Computed values

Q: What does HSE06 hybrid DFT give for the N_O-N_O complex in rutile stannic oxide (P42/mnm, tetragonal) (charge -1, spin 1/2, about Cs symmetry, nucleus: O with 3 Sn at 2.06 to 2.07 Å, 2.95 Å from the atom with the most spin, mean of 2 alike)?
A: The isotropic hyperfine parameter a for ¹⁷O is -2.62 MHz, the anisotropic ¹⁷O hyperfine coupling constant b (A∥ = a + 2b) is -2.34 MHz, the ¹⁷O nuclear quadrupole coupling e²Qq/h is 6.54 MHz, the electric field gradient asymmetry parameter is 0.06, the spin density integrated over the atom's Voronoi cell is 0.012 electrons and the p-projected spin magnetization within the atom's PAW sphere is 0.009 electrons.

Q: What does r²SCAN on HSE06 geometries give for the N_O-N_O complex in theta-aluminium oxide (charge +1, spin 1/2, on the O site with 3 Al at a mean 1.79 Å and the O site with 3 Al at a mean 1.79 Å, about C2h symmetry, nucleus: O with 3 Al at 1.75 to 1.89 Å, 2.98 Å from the atom with the most spin, mean of 4 alike) (remark: this charge is never the stable one; in a test radical the isotropic part was over 25% off the all-electron value)?
A: The isotropic hyperfine parameter a for ¹⁷O is -4.50 MHz and the anisotropic ¹⁷O hyperfine coupling constant b (A∥ = a + 2b) is -2.32 MHz.